Calculated properties

PBEsol on HSE06 geometries run on cubic Y2O3 in Ia-3, complex of an oxygen interstitial and substitutional zirconium on the yttrium site, charge 0, spin 1/2, on the Y site with 6 O at a mean 2.28 Å, about C1 symmetry, nucleus: Y with 6 O at 2.25 to 2.30 Å, 4.15 Å from the atom with the most spin (remark: this charge is never the stable one; the isotropic part lacks core polarization) finished: ⁸⁹Y isotropic hyperfine coupling constant = -3.23 MHz, Y-89 axial HFCC b (A∥ = a_iso + 2b) = -1.77 MHz